- Ba3In2As4 (C2/c): r2SCAN+rVV10 max. phonon frequency 219 1/cm, highest LO phonon frequency at Γ 219 1/cm, mean vibrational frequency 113 1/cm, Debye temperature from the first moment of the phonon density of states 217 K, widest phononic band gap 0 1/cm, zero-point vibrational energy (ZPVE) 21.0 meV/atom
- CsSr(N3)3 (C2/c): r2SCAN meta-GGA one-dimensional r.m.s. amplitude of vibration of cesium atoms at 298 K 0.160 Å, one-dimensional r.m.s. amplitude of vibration of strontium atoms at 298 K 0.107 Å, one-dimensional r.m.s. amplitude of vibration of nitrogen atoms at 298 K 0.144 Å
- LiAg3O2 (Ibam): r2SCAN meta-GGA isochoric specific heat capacity (298 K) 0.357 J g⁻¹ K⁻¹
- LiHo3Ge2O8F2 (C2/c): r2SCAN meta-GGA (remark: 4f levels left out) calculated minimum direct band gap 5.06 eV
- VBr3 (P-1): HSE06 hybrid DFT ε_inf 4.32, refractive index 2.08, optical birefringence 0.263, sub-gap reflectivity R 0.123, optical polarizability 13.8 Å³ per formula unit
- Mg2ZnMoO6 (R3): r2SCAN meta-GGA frequency of the highest polar LO mode 844 1/cm
- CaGd2O4 (Fd-3m): r2SCAN and HSE06 static relative permittivity 14.4
- CuO (I4/m), at 600 K: r2SCAN meta-GGA intragranular κ_lat along the a axis (grain size 100 nm) 4.4 W/m·K, lattice thermal conductivity κL of an individual 100 nm crystallite along the b axis 4.4 W/m·K, lattice contribution to the thermal conductivity along c within one grain of size 100 nm 12 W/m·K
- PtSnO4 (I41md): r2SCAN meta-GGA (remark: signs depend on the cell's orientation) frequency-doubling coefficient d33 43.1 pm/V, frequency-doubling coefficient d31 27.8 pm/V
- ZnO (R3m): HSE06 hybrid DFT ε_inf 3.81, refractive index 1.95, optical birefringence 0.008, sub-gap reflectivity R 0.104, optical polarizability 2.73 Å³ per formula unit [experiment: ZnO (P63mc): electronic permittivity 3.72; ZnO (wurtzite, P63mc): refractive index 2 (300 K); ZnO (zincite, P63mc): size of the birefringence 0.016 (at 589 nm, natural crystal, 99.63% ZnO)]
- Ba5Ru2O10 (C2221): r2SCAN meta-GGA max. phonon frequency 735 1/cm, mean vibrational frequency 272 1/cm, Debye temperature from the first moment of the phonon density of states 522 K, widest phononic band gap 24 1/cm, zero-point vibrational energy (ZPVE) 50.6 meV/atom, isochoric specific heat capacity (298 K) 0.338 J g⁻¹ K⁻¹
- TiRuGe (Ima2), electron carriers: HSE06 + spin-orbit coupling Seebeck coefficient at 300 K and a carrier concentration of 1e+18 cm⁻³ 5 μV K⁻¹, Seebeck coefficient at 300 K and a carrier concentration of 1e+19 cm⁻³ 5 μV K⁻¹, Seebeck coefficient at 300 K and a carrier concentration of 1e+20 cm⁻³ 5 μV K⁻¹, Seebeck coefficient at 300 K and a carrier concentration of 1e+21 cm⁻³ 1 μV K⁻¹
- gamma-ZnCl2: r2SCAN and r2SCAN+rVV10 static relative permittivity 5.9
- Ca2RhSnO6 (P21/c), at 300 K: r2SCAN meta-GGA frequency at which the normalised accumulated lattice thermal conductivity reaches 50% 81 1/cm, frequency at which the normalised accumulated lattice thermal conductivity reaches 90% 205 1/cm
- K5Li2EuF10 (Pnma): r2SCAN meta-GGA average on-site harmonic force constant for potassium 50 N/m, average on-site harmonic force constant for lithium 107 N/m, average on-site harmonic force constant for europium 242 N/m, average on-site harmonic force constant for fluorine 73 N/m
- InGa3O6 (P-1), at 300 K: r2SCAN meta-GGA median phonon mean free path for heat conduction 88 nm, κ-weighted median phonon speed 3.2 km s⁻¹, median relaxation time of heat-carrying phonons 22 ps
- Ag2InAsS4 (P1): r2SCAN meta-GGA (remark: signs depend on the cell's orientation) piezoelectric constant d31 39.3 pC/N, piezoelectric constant d32 -34.8 pC/N, piezoelectric constant d33 -3.4 pC/N, piezoelectric constant d34 49.1 pC/N, piezoelectric constant d35 80.8 pC/N, piezoelectric constant d36 29.1 pC/N
- orthorhombic perovskite NaFeF3: r2SCAN+U rms displacement of F along the a axis at 298 K 0.122 Å, rms displacement of F along the b axis at 298 K 0.135 Å, rms vibrational amplitude of fluorine in the c direction at 298 K 0.125 Å
- YP3O9 (Cc), mobile holes (h⁺): HSE06 + spin-orbit coupling (remark: The holes are so heavy that they may hop rather than move in bands, which the calculation assumes) Seebeck coefficient at 900 K and a carrier concentration of 1e+18 cm⁻³ 806 μV K⁻¹, Seebeck coefficient at 900 K and a carrier concentration of 1e+19 cm⁻³ 608 μV K⁻¹, Seebeck coefficient at 900 K and a carrier concentration of 1e+20 cm⁻³ 409 μV K⁻¹, Seebeck coefficient at 900 K and a carrier concentration of 1e+21 cm⁻³ 208 μV K⁻¹
- marcasite-type RuSb2: HSE06 + spin-orbit coupling intrinsic carrier concentration at 300 K 9.4e+14 cm⁻³, intrinsic carrier concentration at 600 K 4.5e+17 cm⁻³, intrinsic carrier concentration at 900 K 5.3e+18 cm⁻³
- BaHg2O2Cl2 (P4/mbm): r2SCAN meta-GGA Ba phonon band center 87 1/cm, Hg phonon band center 87 1/cm, O phonon band center 396 1/cm, Cl phonon band center 128 1/cm
- BaGeSi3O9 (P-6c2): r2SCAN meta-GGA max. phonon frequency 1150 1/cm, mean vibrational frequency 492 1/cm, Debye temperature from the first moment of the phonon density of states 944 K, widest phononic band gap 134 1/cm, zero-point vibrational energy (ZPVE) 91.6 meV/atom, isochoric specific heat capacity (298 K) 0.514 J g⁻¹ K⁻¹
- LuCrO4 (I4122): r2SCAN+U net magnetization 0.17 μB/atom
- GaAsO4 (I41md), at 600 K: r2SCAN meta-GGA lattice thermal conductivity 6.9 W/m·K, isotope-pure lattice thermal conductivity (LTC) 6.9 W/m·K, lattice thermal conductivity including grain-boundary scattering (100 nm grains) 5.4 W/m·K, lattice contribution to the thermal diffusivity 1.8 mm²/s, volumetric heat capacity at constant volume 3.91 MJ/(m³ K), heat-capacity-weighted anharmonic phonon linewidth as a percentage of frequency 3.6
- CdTe (P6422), at 300 K: r2SCAN+rVV10 frequency at which the normalised accumulated lattice thermal conductivity reaches 50% 29 1/cm, frequency at which the normalised accumulated lattice thermal conductivity reaches 90% 77 1/cm
- Li2VO(SO4)2 (I4cm): r2SCAN+U average on-site harmonic force constant for lithium 67 N/m, average on-site harmonic force constant for vanadium 542 N/m, average on-site harmonic force constant for sulfur 1269 N/m, average on-site harmonic force constant for oxygen 374 N/m
- Ca2ScOsO6 (P21/c): r2SCAN meta-GGA one-dimensional r.m.s. amplitude of vibration of calcium atoms at 298 K 0.082 Å, one-dimensional r.m.s. amplitude of vibration of scandium atoms at 298 K 0.061 Å, one-dimensional r.m.s. amplitude of vibration of osmium atoms at 298 K 0.049 Å, one-dimensional r.m.s. amplitude of vibration of oxygen atoms at 298 K 0.079 Å
- SrAu3Ge (P4/nmm): r2SCAN meta-GGA rate of change of the top mode's frequency with pressure 5.8 cm-1/GPa, mode Grüneisen parameter γ of the highest optical phonon 2.00, min. Grüneisen γ (modes ≥ 50 cm-1) 0.7, modulus of volume elasticity 78 GPa
- Cs2Ni3Se4 (Fmmm): r2SCAN+rVV10 one-dimensional r.m.s. amplitude of vibration of cesium atoms at 298 K 0.136 Å, one-dimensional r.m.s. amplitude of vibration of nickel atoms at 298 K 0.112 Å, one-dimensional r.m.s. amplitude of vibration of selenium atoms at 298 K 0.114 Å
- RuP3 (P-1): r2SCAN meta-GGA vibrational free energy F_vib at T = 50 K 60 meV/atom, vibrational free energy F_vib at T = 100 K 60 meV/atom, vibrational free energy F_vib at T = 200 K 52 meV/atom, vibrational free energy F_vib at T = 298 K 37 meV/atom, vibrational free energy F_vib at T = 600 K -46 meV/atom, vibrational free energy F_vib at T = 1000 K -214 meV/atom
- Cu3NbTe3S (R3m): r2SCAN meta-GGA (remark: signs depend on the cell's orientation) frequency-doubling coefficient d22 40.4 pm/V, frequency-doubling coefficient d33 -11.9 pm/V, frequency-doubling coefficient d31 6.92 pm/V
- tetragonal SrTiO3, electron carriers: r2SCAN + spin-orbit coupling Seebeck coefficient at 600 K and a carrier concentration of 1e+18 cm⁻³ -712 μV K⁻¹, Seebeck coefficient at 600 K and a carrier concentration of 1e+19 cm⁻³ -514 μV K⁻¹, Seebeck coefficient at 600 K and a carrier concentration of 1e+20 cm⁻³ -318 μV K⁻¹, Seebeck coefficient at 600 K and a carrier concentration of 1e+21 cm⁻³ -139 μV K⁻¹